At the rev-vdW-DF2 level, Co(CH2CHCH2)(CO)2 adsorbed on Co/Si-terminated CoSi(100) shows a closest Co(ads)–Si(surf) contact of 2.28 angstrom, a shortest Co(adsorbate)–Co(surface) bond length of 2.58 angstrom, a closest C(ads)–Co(surf) contact of 1.92 angstrom, a d_max(Co-C) within the adsorbate of 2.10 angstrom, a longest carbon-carbon bond length in the adsorbate of 1.48 angstrom and a d_max(C-O) within the adsorbate of 1.18 angstrom.
According to rev-vdW-DF2, the CoCl adsorbate on the silicon-terminated (111) face of CoSi₂ already covered by 16.1 additional silicon atoms per square nanometer (cell cross-section 1.12 nm^2) has a closest Co(ads)–Si(surf) contact of 2.11 angstrom, a closest Cl(ads)–Si(surf) contact of 2.31 angstrom and an internal Co-Cl bond length of the adsorbate of 2.23 angstrom.